r2SCAN+rVV10//rev-vdW-DF2 predicts that SiH3 adsorbed on Co/Si-terminated CoSi(100) (1.17 nm² cell) (remark: not checked against measurements; the slab's lower magnetic state isn't used) has an average formation energy per adsorbate at a coverage of 0.9 nm⁻², relative to gas-phase SiH4 and H2 of -1.45 eV, an average formation energy per adsorbate at a coverage of 1.7 nm⁻², relative to gas-phase SiH4 and H2 of -1.49 eV, an average formation energy per adsorbate at a coverage of 3.4 nm⁻², relative to gas-phase SiH4 and H2 of -1.50 eV, an average formation energy per adsorbate at a coverage of 4.3 nm⁻², relative to gas-phase SiH4 and H2 of -1.46 eV, an average formation energy per adsorbate at a coverage of 5.1 nm⁻², relative to gas-phase SiH4 and H2 of -1.45 eV and an average formation energy per adsorbate at a coverage of 6.0 nm⁻², relative to gas-phase SiH4 and H2 of -1.20 eV.
optB88-vdW//rev-vdW-DF2 gives an adlayer of Cp on Si-terminated TiSi(210) (axes b < c < a) (1.95 nm² cell) (remark: not checked against measurements; the surface itself rearranges) an average formation energy per adsorbate at a coverage of 3.1 nm⁻², relative to gas-phase CH4 and H2 of 4.81 eV, an average formation energy per adsorbate at a coverage of 3.6 nm⁻², relative to gas-phase CH4 and H2 of 4.94 eV and an average formation energy per adsorbate at a coverage of 4.1 nm⁻², relative to gas-phase CH4 and H2 of 5.08 eV.
optB88-vdW//rev-vdW-DF2 predicts that F overlayer of adatoms on Al-terminated Al3Ta(110) (1.4 nm² cell) (remark: not checked against measurements; the surface itself rearranges; may be far too high, as forms that rebuild the surface were set aside) has an E_f per adsorbate at 15.1 nm⁻² (average, referenced to F2(g)) of -4.45 eV, an E_f per adsorbate at 18.6 nm⁻² (average, referenced to F2(g)) of -4.37 eV and an E_f per adsorbate at 20.1 nm⁻² (average, referenced to F2(g)) of -4.35 eV.
RPBE//rev-vdW-DF2 gives an adlayer of tmm on Ru(10-15) (1.35 nm² cell, tmm: trimethylenemethane) an average formation energy per adsorbate at a coverage of 0.7 nm⁻², relative to gas-phase CH4 and H2 of 3.45 eV, an average formation energy per adsorbate at a coverage of 1.5 nm⁻², relative to gas-phase CH4 and H2 of 3.49 eV, an average formation energy per adsorbate at a coverage of 3.0 nm⁻², relative to gas-phase CH4 and H2 of 3.84 eV and an average formation energy per adsorbate at a coverage of 3.7 nm⁻², relative to gas-phase CH4 and H2 of 4.42 eV.
RPBE//rev-vdW-DF2 predicts that SiF adlayer on the Ru/Si-terminated RuSi(110) surface (CsCl structure) (0.97 nm² cell) (remark: not checked against measurements) has an integral formation energy per adsorbate at 1.0 nm⁻² coverage, vs. HF(g), SiH4(g) and H2(g) of -1.34 eV, an integral formation energy per adsorbate at 4.1 nm⁻² coverage, vs. HF(g), SiH4(g) and H2(g) of -1.30 eV and an integral formation energy per adsorbate at 8.2 nm⁻² coverage, vs. HF(g), SiH4(g) and H2(g) of -1.21 eV.
RPBE//rev-vdW-DF2 gives atomic C overlayer on the Si-terminated (112) plane of MoSi2 with tetragonal crystal structure (1.24 nm² cell) (remark: not checked against measurements) an average formation energy per adsorbate at a coverage of 0.8 nm⁻², relative to gas-phase CH4 and H2 of 2.59 eV.
rev-vdW-DF2 predicts that CHC/RhSi(011) adlayer system with Si termination (MnP-type, b < a < c) (1.58 nm² cell) (remark: not checked against measurements; the surface itself rearranges; lies above a mixture of thinner and denser layers in rev-vdW-DF2) has an average formation energy per adsorbate at a coverage of 5.1 nm⁻², relative to gas-phase CH4 and H2 of 3.71 eV and an average formation energy per adsorbate at a coverage of 7.6 nm⁻², relative to gas-phase CH4 and H2 of 3.87 eV.
rev-vdW-DF2 predicts that adsorbed CH3C on Si-terminated PtSi(011), with lattice axes ordered b < a < c (1.58 nm² cell) (remark: not checked against measurements; the surface itself rearranges) has an average formation energy per adsorbate at a coverage of 2.5 nm⁻², relative to gas-phase CH4 and H2 of 2.38 eV, an average formation energy per adsorbate at a coverage of 3.8 nm⁻², relative to gas-phase CH4 and H2 of 2.38 eV, an average formation energy per adsorbate at a coverage of 7.6 nm⁻², relative to gas-phase CH4 and H2 of 2.50 eV and an average formation energy per adsorbate at a coverage of 8.9 nm⁻², relative to gas-phase CH4 and H2 of 2.67 eV.